Calculated properties

1. non-crystalline HfSiO₄, reaction Si-O + NH3 → Si-NH2 + H-O of one molecule with one Si-O bond, at one 1.62 Å bond picked as typical, with the attacked Si bonded to 4 O, and the leaving O to 2 Si at an angle of 138° to the bond: r2SCAN+rVV10 (remark: not checked against measurements; a learned potential made the glass; other bonds change too; the search is unsure in glasses with a metal) energy of the pre-reaction complex relative to the gas-phase molecule and the bare glass -0.18 eV
2. p(2×2) asymmetric-dimer phase of bare Ge(100), band of the twist of CH2 bonded to C and N (mixed with the rock of CH3 bonded to C; 4 modes per cell) at the reacting site after the step Hf(NEtMe)4 → Hf(NEtMe)3* + NEtMe*, 1.3 nm² cell: rev-vdW-DF2 (remark: not checked against measurements; the product may have lower forms) surface-normal component of the infrared intensity per cell 1.8 km/mol
3. Cu (copper) [No. 225], random distribution of F on the Cu sublattice, 2.9 per 100 lattice sites: PBEsol (remark: many defects may have changed form on relaxing) root mean square deviation (RMSD) of atomic positions from the lattice sites 0.09 Å, largest principal strain against the perfect crystal at equal volume, in any cell, uncertain by up to 2 points 1.0 %
4. monoclinic HfO2 [P21/c], Sn on Hf's site next to interstitial N, charge +2, spin 1/2, about C1 symmetry, nucleus: O with 1 N at 1.37 Å and 3 Hf at 2.24 to 2.41 Å, 1.37 Å from the atom with the most spin: HSE06 PAW-sphere p spin population of the atom 0.076 electrons
5. ZrSiO4 [I41/amd], Pd on Zr's site: DD-RSH-CAM (remark: this charge state isn't settled) Pd–O nearest-neighbour bond length for charge -2 2.19 Å, distance of the Pd atom from the lattice site, charge -2 0.31 Å, Pd–O nearest-neighbour bond length for charge -3 2.27 Å, distance of the Pd atom from the lattice site, charge -3 0.00 Å
6. amorphous Ga₂O₃ (a-Ga₂O₃), Ga atom (bonded to 4 O; 3.50 Å from the defect) at interstitial H (charge -1; as H on metal; nearest metals Ga at 1.5 Å, Ga at 2.5 Å, Ga at 2.8 Å, Ga at 3.2 Å and Ga at 3.4 Å): r2SCAN (remark: not checked against measurements; a learned potential made the glass; usually not the lowest form at this charge; without the cell's charged background, about 0.2 eV higher per unit of positive charge; with the core hole its sign may differ) initial-state contribution to the Ga 1s binding energy shift from the average over Ga atoms in the defect-free film -0.23 eV, initial-state Ga 1s core-level binding energy shift relative to the same atom in the defect-free structure -0.22 eV
7. an intermediate of the gas-phase ligand exchange MoH(O)2Cl + AlH3 → MoH2(O)2 + AlH2Cl, singlet, whose only reacting bonds are the old Mo-Cl and the new Mo-H: ωB97X-D3(BJ) molybdenum–chlorine distance for the bond that the reaction cleaves 2.29 Å, Mo–Cl Mayer BO (bond cleaved in the reaction) 0.99, aluminum–hydrogen distance for the bond that the reaction cleaves 4.50 Å, Al–H Mayer BO (bond cleaved in the reaction) 0.00, Mo-H bond distance (bond that forms during the reaction) 1.66 Å, bond order (Mayer) of the Mo–H bond formed on going from reactants to products 0.90
8. polar orthorhombic (Pca21) Hf₀.₅Zr₀.₅O₂ with Y on 6.25% of the cation sites and H on 3.12% of the anion sites, stress-free, one quasi-random Hf15Zr15Y2O62H2 cell, single domain, axis 1 the long one and 3 along the polarization as counted from fluorite: PBEsol (remark: not checked against measurements) elastic stiffness coefficient c11 (Voigt notation) 363 GPa, elastic stiffness coefficient c22 (Voigt notation) 375 GPa, elastic stiffness coefficient c33 (Voigt notation) 367 GPa, elastic stiffness coefficient c23 (Voigt notation) 127 GPa, elastic stiffness coefficient c13 (Voigt notation) 114 GPa, elastic stiffness coefficient c12 (Voigt notation) 145 GPa
9. gas-phase formation of GeCl₃OCH(CH₃)₂ and HCl from GeCl₄ and CH₃CH(CH₃)OH by protonolysis: CCSD(T)//ωB97X-D3(BJ) (remark: the same calculation in ωB97M-V missed its lab check on activation energies; its basis overbinds saddles with such heavy atoms, so the barrier is probably too low) activation enthalpy at 298 K relative to the separated reactants on the singlet surface 60.4 kJ/mol
10. TiN (titanium nitride) [No. 225], in uniaxial strain normal to (111), lateral lattice held: r2SCAN (remark: past the first instability in r2SCAN) dilatation at 12% applied strain in tension 12.0 %
11. a Si dangling bond (backed by two Si and one O) with added SH near the interface of HfO2/SiO2 on Si(001), 0.5 Å into the Si from interface 4, the lower (001) face of Si against SiO2: r2SCAN (remark: one site in one model; the site was built around H, so may be tight; a lower structure may be missing; its depth differs with its charge; not checked against measurements) dissociation energy into the defect plus a free SH radical (positive if bound), charge 0 conserved 3.56 eV, binding energy (positive if bound) relative to a free SH radical, Fermi level at the VBM of Si 3.56 eV, E_b relative to an isolated SH radical (positive if bound), E_F at midgap of Si 3.56 eV, ΔE_b (positive if bound) vs. free •SH, E_F = E_c of Si 3.56 eV
12. added Nb atom in a-SiN:H (H content 20 at.%), charge +4, Fermi level at mid-gap, mean over cells' lowest sites: r2SCAN+rVV10 on r2SCAN geometries (remark: not checked against measurements; the glass is a bond-switching model; the guest binds to a flaw of the glass in some cells) insertion energy relative to bulk Nb 6.22 eV, dissolution energy with respect to a free Nb atom -0.54 eV
13. rutile GeO2 [P42/mnm], Co on Ge's site, charge 0, spin 1/2, about D2h symmetry, nucleus: O with 3 Ge at 1.87 to 1.94 Å, 4.3 Å from the atom with the most spin, mean of 2 alike: r2SCAN on HSE06 geometries eQV_zz/h at the ¹⁷O nucleus 8.07 MHz, Voronoi spin population of the atom -0.002 electrons
14. amorphous SiO₂ with free OH at a surface density of 1.4 groups/nm², one impact of a neutral 50 eV Ar atom, incident along the normal, aimed at a point 0.1 Å from the highest Si atom, on a line that passes 1.28 Å from O at the top and 1.96 Å from H 0.1 Å above the top, slab at 0 K, depths below the host's highest atom, negative above it: r2SCAN molecular dynamics (remark: one trajectory, not a mean; a learned potential made the glass) instantaneous slab kinetic energy (t = 0.8 fs) 0.00 eV, instantaneous slab kinetic energy (t = 5 fs) 0.00 eV, instantaneous slab kinetic energy (t = 9.2 fs) 0.03 eV, instantaneous slab kinetic energy (t = 13.6 fs) 0.73 eV, instantaneous slab kinetic energy (t = 18.4 fs) 6.30 eV, instantaneous slab kinetic energy (t = 20.9 fs) 13.75 eV
15. N_O defect near the interface between amorphous HfO₂ and the amorphous InGaZn₄O₇ beneath it, 0.5 Å into the amorphous InGaZn4O7 from interface 1: TASK (remark: one site in one model; shallow levels aren't counted; the defect moves or rebonds away from this site; a more oxidized form may be more stable; its depth differs with its charge) equilibrium trap charge state with E_F at E_v of a-InGaZn₄O₇ 5 e
16. zinc blende gallium arsenide [No. 216], beryllium–vacancy complex (Be_Ga–V_As), charge +1, spin 1/2, about Cs symmetry, nucleus: As with 4 Ga at 2.45 to 2.47 Å, 2.46 Å from the atom with the most spin, mean of 2 alike: PBEsol on HSE06 geometries (remark: this charge is never the stable one) ⁷⁵As nuclear quadrupole coupling constant 30.3 MHz, Voronoi spin population of the atom 0.036 electrons